formula & space group & system & method & remark & result \\
\hline
Al2O3 on cation-terminated In0.5Ga0.5As(001) & - & O atom (bonded to 2 Al at 1.71 to 2.11 Å and 1 Ga at 1.88 Å; 1.4 Å from the defect's centre; 0.8 Å into the amorphous Al2O3 from the interface) at an O vacancy (charge 0; at the interface) in a stack & PBEsol ΔSCF on HSE06 geometries & atoms' shifts narrowly missed their lab check; one small model of the interface; the alloy is an ordered stand-in; includes a wider rearrangement of the stack; its carriers may lie in a trap of the stack's own; atoms move off their sites & O 1s CLS vs. mean BE inside defect-free a-Al2O3 -0.94 eV; initial-state (IS) core-level shift ΔEIS of O 1s, with the mean binding energy inside the defect-free amorphous Al2O3 taken as zero -0.07 eV; O 1s final-state shift, referenced to the mean peak position in the interior of the pristine amorphous Al2O3 -0.87 eV \\
rhombohedral LAO & #167 & nitrogen-vacancy pair (NO–VO), charge +1, atom: O with 2 Al at 1.77 to 1.89 Å and 4 La at 2.55 to 2.90 Å, 3.8 Å from the defect & HSE06 ΔSCF on r²SCAN geometries & such values missed their lab check & ΔBE(O 1s) vs. defect-free bulk 0.59 eV \\
amorphous Ga-Zn oxide (Ga:Zn = 1:1) & - & O atom (of a hydroxyl; neighbours Ga at 1.88 Å (which has 5 O), Zn at 2.02 Å (4 O); H at 0.994 Å; 0.99 Å from the defect) at interstitial H (charge +1; as a hydroxyl; nearest metals Zn at 2.2 Å, Ga at 2.3 Å, Zn at 2.4 Å, Zn at 2.6 Å and Ga at 2.6 Å) & HSE06 ΔSCF on r²SCAN geometries & a learned potential made the glass; without the cell's charged background, about 0.2 eV higher per unit of positive charge & O 1s core-level binding energy shift relative to the O average in the defect-free film 0.78 eV \\
ZrO2/SiO2 on Si(001) & - & O atom (bonded to 2 Si at 1.62 to 1.69 Å with an angle of 140°; 3.4 Å from the defect's centre; 1.0 Å into the amorphous SiO2 from the Si/SiO2 interface at the channel's upper face) at a Si dangling bond (backed by three Si) (charge -1; 0.2 Å into the Si from the Si/SiO2 interface at the channel's upper face) in a stack & PBEsol ΔSCF on HSE06 geometries & atoms' shifts narrowly missed their lab check; one small model of the interface & O 1s binding energy shift with respect to the same atom without the defect -0.44 eV; O 1s ΔBE, initial-state part (with defect minus without, same atom) -0.44 eV; core-hole screening contribution to the O 1s shift with respect to the same atom in the absence of the defect 0.00 eV \\
amorphous Al2O3 on amorphous SiO2 & - & O atom (bonded to 3 Al at 1.74 to 1.84 Å; 2.1 Å from the defect's centre; 1.8 Å into the amorphous Al2O3 from the interface) at an O vacancy (charge 0; 0.5 Å into the amorphous Al2O3 from the interface) in a stack & r²SCAN ΔSCF on HSE06 geometries & atoms' shifts narrowly missed their lab check; one small model of the interface & O 1s binding energy shift with respect to the same atom without the defect -0.35 eV \\
SiO2 on the polar faces of 4H-SiC (model 4) & - & O atom (bonded to 1 H at 0.97 Å and 2 Si at 1.76 to 1.87 Å; bonded to the added H; 1.0 Å into the amorphous SiO2 from the interface at the Si face (0001) of 4H-SiC) at a regular C-C bond with added 2 H (charge +2; 0.1 Å into the 4H-SiC from the interface at the Si face (0001) of 4H-SiC) in a stack & r²SCAN ΔSCF on HSE06 geometries & atoms' shifts narrowly missed their lab check; one small model of the interface; a bond of the stack has broken; the named bond stays whole, and another breaks & O 1s CLS vs. mean BE inside defect-free a-SiO2 3.32 eV \\
amorphous Ga-Zn oxide (Ga:Zn = 2:1) & - & O atom (of those within 4 Å) whose 1s level changes most at an O vacancy holding one H (charge -1; with two electrons trapped on metals) & r²SCAN ΔSCF & not checked against measurements; a learned potential made the glass; without the cell's charged background, about 0.2 eV higher per unit of positive charge; some sites may ionize in a larger cell; some sites include a lasting rearrangement of the glass & O 1s ⟨ΔEb⟩ over 26 sites (zero at the mean O binding energy of the film without defects) -0.45 eV; Eb(O 1s, lowest of 26 sites) − Eb(O 1s, defect-free film mean) -1.25 eV; maximum ΔEB(O 1s) over 26 sites, referenced to the mean for O in the defect-free film 0.58 eV; ΔEB(O 1s) averaged over the 11 sites with a first coordination shell of 2 Ga and 1 Zn, measured from the mean O value in the film without defects -0.52 eV; ΔEB(O 1s) averaged over the 3 sites with a first coordination shell of 2 Ga and 2 Zn, measured from the mean O value in the film without defects -0.33 eV; O 1s XPS binding-energy shift from the element's average in the defect-free film (mean over the 7 sites 3-fold coordinated by Ga) -0.06 eV \\
bare, unpassivated (-111) surface of the monoclinic polymorph of ZrO2 & - & O atom (in C12H10Co2O6; bonded to C; one of 4 alike) of reacted dicobalt hexacarbonyl tert-butylacetylene (rearranged), 0.75 nm⁻² coverage & PBEsol ΔSCF on r²SCAN+rVV10 geometries & not checked against measurements; other products may be lower; less sure, as electrons probably drifted into a level that the hole pulls down & core-level O 1s binding-energy shift (relative to O bonded to C in gaseous CCTBA) -0.64 eV \\
α-cristobalite SiO2(101) surface with 4.9 single silanol groups per nm² & - & O atom (in ClCrO2; bonded to Cr; accepting an H bond from O; one of 2 alike) of the adsorbed product of the step O-H* + CrO2Cl2 → O-CrO2Cl* + HCl, 0.61 nm⁻² coverage & r²SCAN ΔSCF on r²SCAN+rVV10 geometries & not checked against measurements; the product may have lower forms; less sure, as electrons probably drifted into a level that the hole pulls down & O 1s XPS chemical shift referenced to the O atom bonded to Cr in the free CrO2Cl2 molecule -0.96 eV; final-state contribution to the O 1s core-level shift relative to O bonded to Cr in gas-phase CrO2Cl2 -0.94 eV \\
gallium zinc oxide (amorphous, 1 Ga per 2 Zn) & - & O atom (of a hydroxyl; neighbours Zn at 1.92 Å (which has 4 O), Zn at 2.01 Å (4 O), Zn at 2.09 Å (5 O); H at 1.038 Å; 1.04 Å from the defect) at interstitial H (charge -1; as a hydroxyl; nearest metals Zn at 2.2 Å, Zn at 2.4 Å, Zn at 2.4 Å, Zn at 2.5 Å and Zn at 2.6 Å) & r²SCAN ΔSCF & a learned potential made the glass; metals trap two of the electrons, and in HSE06 such forms are almost never as stable as charge +1; includes a lasting rearrangement of the glass; without the cell's charged background, about 0.2 eV higher per unit of positive charge & O 1s core-level binding energy shift relative to the O average in the defect-free film 0.73 eV \\
indium zinc oxide (amorphous, 2 In per 1 Zn) & - & O atom (neighbours Zn at 1.88 Å (which has 4 O), Zn at 2.01 Å (5 O), In at 2.12 Å (6 O); 2.95 Å from the defect) at an O vacancy (charge +2; the missing O was bonded to 2 In and 1 Zn; nearest metals In at 2.1 Å, Zn at 2.4 Å, In at 3.0 Å, Zn at 3.0 Å and In at 3.2 Å) & LAK ΔSCF on r²SCAN geometries & not checked against measurements; a learned potential made the glass; includes a lasting rearrangement of the glass; without the cell's charged background, about 0.2 eV higher per unit of positive charge & O 1s core-level binding energy shift relative to the O average in the defect-free film -0.97 eV \\
amorphous Ga2O3 (a-Ga2O3) & - & O atom (neighbours Ga at 1.84 Å (which has 4 O), Ga at 1.94 Å (6 O), Ga at 2.02 Å (6 O), Ga at 2.22 Å (5 O)), defect-free, melt-quenched sample 8 & HSE06 ΔSCF on r²SCAN geometries & not checked against measurements; a learned potential made the glass & O 1s core-level binding energy shift relative to the O average in the defect-free film -0.13 eV \\
amorphous oxide with a metal composition of In:Ga:Zn = 4:1:1 & - & O atom (neighbours Ga at 1.82 Å (which has 4 O), In at 2.10 Å (4 O), In at 2.14 Å (5 O); 2.39 Å from the defect) at an O vacancy (charge 0; the missing O was bonded to 2 In and 1 Ga; nearest metals Ga at 1.6 Å, In at 1.8 Å, In at 2.5 Å, In at 3.3 Å and In at 3.5 Å) & LAK ΔSCF on r²SCAN geometries & not checked against measurements; a learned potential made the glass & O 1s core-level binding energy shift relative to the O average in the defect-free film 0.34 eV \\
Al2O3/Al0.25Ga0.75N(0001) interface & - & O atom (bonded to 2 Al at 1.82 to 1.83 Å and 1 Ga at 1.95 Å; 2.5 Å from the defect's centre; 1.0 Å into the amorphous Al2O3 from the interface at the Ga face (0001) of Al0.25Ga0.75N) at an O vacancy (charge +1; spin moment 1 μB; 3.0 Å into the amorphous Al2O3 from the interface at the Ga face (0001) of Al0.25Ga0.75N) in a stack & HSE06 ΔSCF & atoms' shifts narrowly missed their lab check; one small model of the interface; the glass has partly ordered; the mean of any spin-split line & O 1s binding energy shift with respect to the same atom without the defect 0.49 eV \\
SiO2/Si3N4 interface & - & O atom (bonded to 3 Si at 1.74 to 1.96 Å; 4.2 Å from the defect's centre; 1.8 Å into the amorphous SiO2 from the interface) at an O vacancy (charge +2; 5.1 Å into the amorphous SiO2 from the interface) in a stack & HSE06 ΔSCF & atoms' shifts narrowly missed their lab check; one small model of the interface & O 1s CLS vs. mean BE inside defect-free a-SiO2 2.80 eV \\
indium zinc oxide (amorphous, 5 In per 1 Zn) & - & O atom (neighbours Zn at 1.94 Å (which has 4 O), In at 2.05 Å (5 O), In at 2.20 Å (6 O), In at 2.27 Å (6 O)), defect-free, melt-quenched sample 7 & HSE06 ΔSCF on r²SCAN geometries & not checked against measurements; a learned potential made the glass & O 1s core-level binding energy shift relative to the O average in the defect-free film 0.00 eV \\